{"compound": "NbRuGe", "space_group": "P-6m2", "system": "(11-20) surface, 10.6 Å film", "method": "HSE12", "work function [eV]": 4.5}
{"compound": "Ba2WO5", "space_group": "Pnma, no. 62", "system": "Rb_Ba center (site 1 of 2), 1 of 8 replaced", "method": "DFT (r2SCAN)", "total spin magnetic moment of the cell [μB]": 1, "largest local magnetic moment (spin contribution) [μB]": 0.233}